| Crystal | Symmetry | Case | Functional | E_form [eV per atom] | lab value |
|---|---|---|---|---|---|
| rutile VO2 | P4_2/mnm, #136 | - | r2SCAN+U | -2.44 | formation enthalpy = -713 kJ/mol (tetragonal) |
| Bi2ZnTiO6 | R3, #146 | - | r2SCAN | -1.96 | - |
| FeRhO2(SO4) | P-1, #2 | - | r2SCAN+U+rVV10 | -1.31 | - |
| MgMn3Ni4 | Im-3m, #229 | - | r2SCAN | -0.25 | - |
| ZnFe2GeN4 | Pc, #7 | - | r2SCAN | -0.23 | - |
| CaGeO2(O2) | Pmma, #51 | - | r2SCAN | -1.88 | - |
| Fe2HfO5 | Cmcm, #63 | - | r2SCAN | -2.40 | - |
| Mg2GeO4 | Imma, #74 | spin-unpolarized | r2SCAN | -2.56 | - |
| TlAsTe2 | R-3m | - | r2SCAN+rVV10 | -0.12 | - |
| TiFe4Ga8 | I4/mmm | - | r2SCAN | -0.13 | - |
| MnCo4InAl2 | I4/mmm | - | r2SCAN | -0.17 | - |
| Fe4N | R-3m | - | r2SCAN | 0.14 | Fe4N (Pm-3m): formation enthalpy = -2.55 kcal/mol, or -0.0221 eV/atom (298 K) |
| Ba3YN3 | Cmc2_1, #36 | - | r2SCAN | -0.92 | - |
| LaHfTaO6 | P2_1/c, #14 | - | r2SCAN+rVV10 | -3.67 | - |
| Bi2Cr4V3Te6 | P-3m1 | - | r2SCAN+rVV10 | -0.31 | - |
| SrPd2Ge4 | C2/m | - | r2SCAN | -0.41 | - |